| Crystal | Space group | Theory | Remark | net spin moment [μ_B/atom] |
|---|---|---|---|---|
| CdIn2GeN4 | I-42m, #121 | DFT (r2SCAN) | - | 0.00 |
| barium monotelluride (BaTe) | Pm-3m, #221 | r²SCAN+rVV10 | - | 0.00 |
| hafnium tin sulfide (HfSnS4) | P2/c, #13 | HSE06+D3 | - | 0.00 |
| BeSiSb2 | I-42d, #122 | r²SCAN+rVV10 | - | 0.00 |
| calcium nickel silicide (Ca6Ni16Si7) | R3m, #160 | DFT (r2SCAN) | - | 0.00 |
| Fe5Sb2Te2 | P42/m, #84 | DFT (r2SCAN) | - | 1.45 |
| Sr4AgInTe2O12 | P-1 | DFT (r2SCAN) | - | 0.00 |
| lithium nickel antimonide (LiNiSb) | F-43m, #216 | r²SCAN+rVV10 | - | 0.00 |
| rubidium magnesium molybdenum oxide (Rb2Mg7Mo12O32) | R-3m, #166 | DFT (r2SCAN) | - | 0.01 |
| PbCu16Zn8Ge7S32 | P-4, #81 | r²SCANh | - | 0.00 |
| KLa3S2F6 | P4mm | DFT (r2SCAN) | - | 0.00 |
| copper beryllium oxide (CuBe5O6) | P42/mmc, #131 | r²SCAN+U | - | 0.00 |
| strontium calcium oxide (Sr2CaO3) | P-3m1, #164 | DFT (r2SCAN) | - | 0.00 |
| Ca4Sn3(AsS6O24)(AsO4)(SO4)5 | P1, #1 | r²SCANh | - | 0.00 |
| alpha-Al2O3 | R-3c | r²SCAN+U | - | 0.00 |
| Ca4Sc2Ir3O4 | I4/mmm | DFT (r2SCAN) | - | 0.00 |
| Ag7Cu8Al16S32Br | Cmm2 | DFT (r2SCAN) | - | 0.00 |
| Sc2CoRu intermetallic | Fm-3m, #225 | DFT (r2SCAN) | - | 0.00 |
| Sr8MgGe4Ta3O24 | Pm-3m, #221 | DFT (r2SCAN) | the magnetic order is undecided | 0.03 |
| MgIn2Se2S2 | R-3m | r²SCAN+rVV10 | - | 0.00 |
| zinc hafnium oxide (ZnHfO3) | R-3, #148 | HSE06+D3 | - | 0.00 |
| CaBi7V8O32 | P1 | DFT (r2SCAN) | - | 0.00 |
| Zr4V4Ge3Si | P4mm, #99 | DFT (r2SCAN) | - | 0.00 |
| hafnium tin oxide (HfSnO3) | R-3, #148 | r²SCAN+rVV10 | - | 0.00 |
| lithium holmium scandium telluride (Li4Ho3ScTe8) | P3m1, #156 | r²SCAN+rVV10 | 4f moments left out | 0.00 |
| InSbSe2 | R-3m | r²SCAN+rVV10 | - | 0.00 |
| Cs2SrSb4O12 | R-3, #148 | r²SCAN+rVV10 | - | 0.00 |
| Zr2O3(TeO3) | P21, #4 | DFT (r2SCAN) | - | 0.00 |
| ScNi intermetallic | Cmcm, #63 | DFT (r2SCAN) | - | 0.00 |
| Mg2Ga2O3 | R-3m | DFT (r2SCAN) | - | 0.00 |
| barium silver sulfide (BaAg8S5) | P21/m, #11 | r²SCAN+rVV10 | - | 0.00 |
| mercury cadmium indium selenide (HgCdIn4Se8) | F-43m, #216 | r²SCAN+rVV10 | - | 0.00 |